Computed values

C3Si (Pmma), +4.5% biaxial strain in the (001) plane, other dimensions held | SevenNet-l3i5 (machine-learned potential) (remark: doubtful: it relaxed to a cell whose proportions differ from the given one's by over 8%) | strain energy E_s: 46.79 meV/atom | direction-averaged in-plane stress σ_ip (positive for tension): 19.00 GPa
Hf3Ru4Zn (R-3m), +3% biaxial strain in the (0001) plane, other dimensions held | SevenNet-0 (machine-learned potential) | strain energy E_s: 31.86 meV/atom | direction-averaged in-plane stress σ_ip (positive for tension): 9.959 GPa
C6N4 (P2_1/c), +1.6% biaxial strain in the (010) plane, other dimensions held | SevenNet-l3i5+D3(BJ) (machine-learned potential) | strain energy E_s: 0.550 meV/atom | direction-averaged in-plane stress σ_ip (positive for tension): 0.342 GPa
FeRu3Al12 (Amm2), -2.25% biaxial strain in the (001) plane | r²SCAN | strain energy E_s: 13.56 meV/atom | direction-averaged in-plane stress σ_ip (positive for tension): -5.836 GPa
Pb3Sn2SSe4 (R3m), -4.5% biaxial strain in the (0001) plane | GGA-PBEsol | strain energy E_s: 27.00 meV/atom | direction-averaged in-plane stress σ_ip (positive for tension): -3.501 GPa
Y3GaO6 (Cmc2_1), +2% biaxial strain in the (001) plane | PET-MAD-S 1.6 (machine-learned potential) | strain energy E_s: 8.633 meV/atom | direction-averaged in-plane stress σ_ip (positive for tension): 4.997 GPa
ordered Ga0.5Al0.5Se (I4/mcm), +1.5% biaxial strain in the (001) plane, other dimensions held | GGA-PBEsol | strain energy E_s: 2.056 meV/atom | direction-averaged in-plane stress σ_ip (positive for tension): 1.054 GPa
UAu2 (Cmmm), +3% biaxial strain in the (001) plane | SevenNet-l3i5 (machine-learned potential) | strain energy E_s: 23.38 meV/atom | direction-averaged in-plane stress σ_ip (positive for tension): 5.412 GPa
CrGeAl2 (I4/mmm), +1.8% shear strain between [100] and [001] | MACE-MPA-0 (machine-learned potential) | strain energy E_s: 1.014 meV/atom | shearing stress: 1.266 GPa
AlB2-type CrB2, +1.5% biaxial strain in the (0001) plane | r²SCAN (remark: doubtful) | strain energy E_s: 7.173 meV/atom | direction-averaged in-plane stress σ_ip (positive for tension): 9.841 GPa
K2TeBr4I2 (C2/m), -2% biaxial strain in the (010) plane | PET-MAD-S 1.6+D3(BJ) (machine-learned potential) | strain energy E_s: 2.412 meV/atom | direction-averaged in-plane stress σ_ip (positive for tension): -0.553 GPa
Si7C (Pm), +3% biaxial strain in the (100) plane, other dimensions held | MACE-MPA-0 (machine-learned potential) | strain energy E_s: 16.24 meV/atom | direction-averaged in-plane stress σ_ip (positive for tension): 4.703 GPa
In6S7 (P2_1/m), +1.6% uniaxial strain along [010] | GGA-PBEsol | strain energy E_s: 1.239 meV/atom | tension-positive uniaxial stress: 1.112 GPa
monoclinic ZnWO4, +2% biaxial strain in the (010) plane, other dimensions held | HSE (remark: doubtful: two programs disagree under PBEsol) | strain energy E_s: 9.567 meV/atom
BaOsGeO6 (P312), +2.4% shear strain between [1-100] and [11-20] | PET-MAD-S 1.6 (machine-learned potential) | strain energy E_s: 0.906 meV/atom | shearing stress: 0.793 GPa
HfZr2N (Cmc21), -3% biaxial strain in the (010) plane | PET-OMat-S (machine-learned potential) | strain energy E_s: 22.79 meV/atom | direction-averaged in-plane stress σ_ip (positive for tension): -7.206 GPa
Co4Ga (I4/m), -3.6% biaxial strain in the (001) plane, other dimensions held | MACE-MPA-0 (machine-learned potential) | strain energy E_s: 40.15 meV/atom | direction-averaged in-plane stress σ_ip (positive for tension): -17.77 GPa
HgZn5S5Se (P3m1), -1.6% uniaxial strain along [0001] | Stillinger-Weber (force field) | strain energy E_s: 1.594 meV/atom | tension-positive uniaxial stress: -1.538 GPa
Ti4PtGa (I422), +0.8% biaxial strain in the (110) plane | SevenNet-l3i5 (machine-learned potential) | strain energy E_s: -0.216 meV/atom | direction-averaged in-plane stress σ_ip (positive for tension): -0.230 GPa
SiO2 (P6_322), -2.4% uniaxial strain along [0001] | PET-OMat-S (machine-learned potential) | strain energy E_s: 6.133 meV/atom | tension-positive uniaxial stress: -5.023 GPa
Ge6Se5Te (C2/m), +1% uniaxial strain along [010] | GGA-PBEsol | strain energy E_s: 0.548 meV/atom | tension-positive uniaxial stress: 0.873 GPa
AgGaP2Se6 (P-31c), +1% biaxial strain in the (0001) plane, other dimensions held | CHGNet 0.3.0+D3(BJ) (machine-learned potential) | strain energy E_s: 1.182 meV/atom | direction-averaged in-plane stress σ_ip (positive for tension): 0.663 GPa
Rb2NaCoH6 (P-3m1), +3.6% shear strain between [0001] and [1-100] | PET-MAD-S 1.6 (machine-learned potential) | strain energy E_s: 0.301 meV/atom | shearing stress: 0.191 GPa
SrAg2GeS2Se2 (P1), -3% biaxial strain in the (010) plane | r²SCAN | strain energy E_s: 8.071 meV/atom | direction-averaged in-plane stress σ_ip (positive for tension): -1.711 GPa
MnIrCoAl (P4/nmm), +1.6% uniaxial strain along [001] | rVV10 | strain energy E_s: 1.428 meV/atom | tension-positive uniaxial stress: 2.271 GPa
ZrPt6Ag (P4/mmm), -2.4% biaxial strain in the (001) plane | PET-OMat-S (machine-learned potential) | strain energy E_s: 12.67 meV/atom | direction-averaged in-plane stress σ_ip (positive for tension): -5.434 GPa
ordered In0.5Al0.5As (P3m1), -3% biaxial strain in the (11-20) plane | PET-OMAD-S (machine-learned potential) | strain energy E_s: 15.45 meV/atom | direction-averaged in-plane stress σ_ip (positive for tension): -3.170 GPa
Mg6CuGa (Amm2), +0.75% shear strain between [100] and [010] | MACE-MPA-0 (machine-learned potential) | strain energy E_s: 0.085 meV/atom | shearing stress: 0.179 GPa
V4Cr (R-3m), -1% uniaxial strain along [0001] | MACE-MPA-0 (machine-learned potential) | strain energy E_s: 0.471 meV/atom | tension-positive uniaxial stress: -1.185 GPa
CaLa2RhO6 (R-3), -2.25% biaxial strain in the (0001) plane, other dimensions held | PET-OMat-S (machine-learned potential) | strain energy E_s: 13.36 meV/atom | direction-averaged in-plane stress σ_ip (positive for tension): -7.197 GPa
Ti2Ni4ZnAl (P-3m1), -3.6% uniaxial strain along [1-100] | PET-OMat-S (machine-learned potential) | strain energy E_s: 9.568 meV/atom | tension-positive uniaxial stress: -6.573 GPa
orthorhombic SrZrO3 (Pnma), +1% biaxial strain in the (100) plane | r²SCAN | strain energy E_s: 2.581 meV/atom | direction-averaged in-plane stress σ_ip (positive for tension): 2.931 GPa